First-principles data

[DFT-LDA] BiI in No. 2, neutral iodine monovacancy (site 3 of 4), 32-atom cell, Bi-rich (remark: doubtful: it includes the strain energy of another functional's geometry): formation energy E_f = 1.5 eV
[optB88-vdW] YNbSn in No. 129, neutral niobium-on-yttrium antisite defect, 24-atom cell, from the pure elements (remark: doubtful: it includes the strain energy of another functional's geometry): formation energy E_f = 1.7 eV